Task: estimate the r²SCAN result for ordinary-density a-SiO2 from a bond-switching model, with one extra Rh atom (charge state +1, ground-state site in each structural model, averaged over models) (remark: the glass is a bond-switching model).
Answer: net atomic charge of Rh from Bader analysis 0.76 e and net spin moment 2 μB

Q: What does r2SCAN on r2SCAN+rVV10 geometries give for a surface Rh atom (bonded to 9 Rh, and to O of the adsorbate; 0.1 Å above the adsorbate-free surface's top heavy atom) beside intact adsorbed WOCl4 on pristine Rh(111) (adsorbed at an areal density of 1.01/nm²) (remark: partly dissociated, with a bond stretched by over 18%; at best metastable, as a reacted form is lower)?
A: The ground-state q_Bader(Rh) is 0.12 e and the Rh Bader charge (core-hole state, incl. hole charge) is -0.01 e.